{"compound": "MoO(C₆H₆)(ads) on Mo(111)", "method": "rev-vdW-DF2", "Mo–O bond distance in the adsorbate [Å]": 1.98}